YAuGa [P63/mmc] was studied in DFT-r2SCAN, where its plasma frequency equals 5.36 eV, its rms Fermi velocity equals 7.46 ×10⁵ m/s, its resistivity times mean free path equals 13.3 ×10⁻¹⁶ Ω m², its lowest plasma frequency equals 4.40 eV, its highest plasma frequency equals 6.88 eV and its resistivity times mean free path along best axis equals 7.97 ×10⁻¹⁶ Ω m².